DFT results

Formula & System & Method & Remark & non-dissociative adsorption energy (negative if bound) [eV] \\
\hline
H-terminated 4H-SiC(0001) (one H per surface Si atom) & tricarbonyl(trimethylenemethane)ruthenium adsorbed, 0.98 nm² supercell & ωB97M-V//r2SCAN+rVV10 & not checked against measurements; on the hexagonally stacked one of this polytype's two terraces & -0.42 \\
bare Cu(110) surface & HfCl4 adsorbed on a full inhibitor layer of (dimethylamino)trimethylsilane (bound by SiMe3(NMe2) → SiC5H14N* + ½ H2; 1.9 per nm²), less one molecule per cell,, 1.08 nm² supercell & optB88-vdW//r2SCAN+rVV10 & not checked against measurements; the inhibitors move aside, over an unknown barrier & -1.85 \\
bare W(110) surface & MoOF4 adsorbed on a full inhibitor layer of aniline (bound by aniline → C6H6N* + ½ H2; 2.7 per nm²), less one molecule per cell,, 1.48 nm² supercell & r2SCAN+rVV10 & not checked against measurements & -4.45 \\
hydroxylated monoclinic ZrO2(-111), with 4.5 bridging OH per nm², carrying the product of O-H* + Ru(EtCp)(dmpd) → O-Ru(EtCp)* + Hdmpd & H2 adsorbed, 1.33 nm² supercell & ωB97M-V//r2SCAN+rVV10 & not checked against measurements; includes a rearrangement of the surface & -0.08 \\
Si(100)-(2×1), with one OH and one H on each dimer, and every OH on the same side of the row & tricarbonyl(trimethylenemethane)ruthenium adsorbed on a full inhibitor layer of (dimethylamino)trimethylsilane (bound by SiMe3(NMe2) + H* → SiC3H9* + C2H7N; 3.4 per nm²), 1.18 nm² cell & r2SCAN+rVV10 & not checked against measurements & -0.40 \\
bare Ru(0001) surface & tris(acetylacetonato)ruthenium adsorbed on a full inhibitor layer of (dimethylamino)trimethylsilane (bound by SiMe3(NMe2) → SiC5H14N* + ½ H2; 1.9 per nm²), 1.57 nm² supercell & rev-vdW-DF2//r2SCAN+rVV10 & not checked against measurements & -0.84 \\
model native oxide of Mo: a-MoO3, 4.1 OH nm⁻² & tricarbonyl(trimethylenemethane)ruthenium adsorbed on a full inhibitor layer of pyridine (bound by pyridine → C5H4N* + H*; 2.0 per nm²), 1.46 nm² supercell & r2SCAN+rVV10 & not checked against measurements; a structure isn't fully relaxed; one patch of a glass that a learned potential made & -0.89 \\
bare Pt(111) surface & MoCl5 adsorbed on a full inhibitor layer of butanal (bound by butanal → C4H7O* + ½ H2; 5.4 per nm²), less one molecule per cell,, 1.67 nm² supercell & r2SCAN+rVV10 & not checked against measurements; it binds more strongly between the inhibitors; the adsorbed precursor is ionized, so this holds only at about one per cell; the reference layer relaxed to a lower form & -1.18 \\
clean TiN (100) facet & (ethylcyclopentadienyl)(pyrrolyl)ruthenium adsorbed on a full inhibitor layer of bis(dimethylamino)dimethylsilane (bound by SiMe2(NMe2)2 → SiC4H12N* + C2H6N*; 1.1 per nm²), less one molecule per cell,, 1.78 nm² supercell & optB88-vdW//r2SCAN+rVV10 & not checked against measurements & -2.69 \\
amorphous SiO2 with a methylated surface, used as a model of SiOCH, having 2.8 Si-CH3 and 1.4 OH per square nanometer & Si(NCO)4 adsorbed, 1.45 nm² supercell & r2SCAN+rVV10 & not checked against measurements; one patch of a glass that a learned potential made; the slab may have a lower form & -0.93 \\
disordered RuO2 layer on Ru(0001), with 3.8 OH per nm² (a model of ruthenium's native oxide) & tris(acetylacetonato)ruthenium adsorbed, 1.57 nm² supercell & r2SCAN+rVV10 & not checked against measurements; one patch of a glass that a learned potential made & -1.86 \\
NH2/NH-terminated amorphous Si3N4 (4.3 NH2/nm², 4.3 NH/nm²) & MoCl5 adsorbed on a full inhibitor layer of phenol (bound by phenol → C6H5O* + H*; 1.7 per nm²), 1.16 nm² supercell & HSE06-D3(BJ)//r2SCAN+rVV10 & not checked against measurements; one patch of a glass that a learned potential made; the slab has a lower form & -1.73 \\
a-HfO2 (6.7 OH/nm²) bearing O-Ru(EtCp)* formed by O-H* + Ru(EtCp)(NC4H4) → O-Ru(EtCp)* + C4H4NH & H2 adsorbed, 1.19 nm² supercell & r2SCAN+rVV10 & not checked against measurements; one patch of a glass that a learned potential made & -0.12 \\
GaN(0001), with OH on three in four of the top Ga atoms and H2O on the rest & tricarbonyl(trimethylenemethane)ruthenium adsorbed, 1.05 nm² cell & ωB97M-V//r2SCAN+rVV10 & not checked against measurements; the polar slab has an unscreened field; the slab has a lower form & -0.53 \\
amorphous Ta2O5 film surface with an areal OH density of 4.7/nm² & bis(cyclopentadienyl)dihydridomolybdenum adsorbed, 1.27 nm² supercell & ωB97M-V//r2SCAN+rVV10 & not checked against measurements; one patch of a glass that a learned potential made; the slab has a lower form & -1.49 \\
hydroxylated wurtzite ZnO(0001) (5.6 bridging OH/nm²) & tetrakis(dimethylamido)hafnium adsorbed on a full inhibitor layer of butanethiol (bound by BuSH + OH* → C4H9S* + H2O; 5.5 per nm²), 1.44 nm² supercell & rev-vdW-DF2//r2SCAN+rVV10 & not checked against measurements; the polar slab has an unscreened field & -0.48 \\
bare Co(0001) & bis(ethylcyclopentadienyl)ruthenium adsorbed on a full inhibitor layer of butylphosphonic acid (bound by BuPO3H2 → PC4H10O3* + ½ H2; 5.4 per nm²), less one molecule per cell,, 1.47 nm² cell & r2SCAN+rVV10 & not checked against measurements & -0.60 \\
clean (001) surface of C54-TiSi2 & H2 adsorbed on a full inhibitor layer of 3-hexyne (bound by hexyne → C6H9* + H*; 2.6 per nm²), 1.57 nm² supercell & RPBE//r2SCAN+rVV10 & r2SCAN+rVV10 missed its lab check on layers' densities and losses; the slab has a lower form & 0.19 \\
amorphous InGaZnO4 with 6.9 OH per nm² & RuO4 adsorbed, 1.16 nm² cell & rev-vdW-DF2//r2SCAN+rVV10 & not checked against measurements; one patch of a glass that a learned potential made; the slab has a lower form & -0.64 \\
H-covered Si0.5Ge0.5(100)-(2×1) in which both atoms of every dimer carry one H each & tricarbonyl(2,3-dimethylbutadiene)ruthenium adsorbed, 1.22 nm² supercell & HSE06-D3(BJ)//r2SCAN+rVV10 & not checked against measurements; one random arrangement of the alloy & -0.70 \\
hydroxylated rutile SnO2(110), with 4.7 terminal OH and 4.7 bridging OH per nm² & HfCl4 adsorbed on a full inhibitor layer of (dimethylamino)trimethylsilane (bound by SiMe3(NMe2) + H* → SiC3H9* + C2H7N; 2.3 per nm²), less one molecule per cell,, 1.29 nm² cell & HSE06-D3(BJ)//r2SCAN+rVV10 & not checked against measurements; sensitive to the slab's thickness & -2.07 \\
bare Mo(110) surface & MoF6 adsorbed on a full inhibitor layer of (dimethylamino)trimethylsilane (bound by SiMe3(NMe2) → SiC5H14N* + ½ H2; 2.0 per nm²), 1.54 nm² supercell & optB88-vdW//r2SCAN+rVV10 & not checked against measurements & -2.30 \\
bare Rh(111) & MoF6 adsorbed, 0.99 nm² cell & rev-vdW-DF2//r2SCAN+rVV10 & this method missed its lab check on desorption; its electronic state is in doubt; r2SCAN+rVV10's magnetism here may be an artefact & -0.88 \\
wurtzite CoO(0001) with 5.7 bridging OH per nm² (a model of cobalt's native oxide) & H2O adsorbed on a full inhibitor layer of butanethiol (bound by BuSH + OH* → C4H9S* + H2O; 5.7 per nm²), 1.40 nm² cell & optB88-vdW//r2SCAN+rVV10 & r2SCAN+rVV10 missed its lab check on layers' densities and losses; includes a rearrangement of the surface; this method nearly closes the oxide's gap & 0.07 \\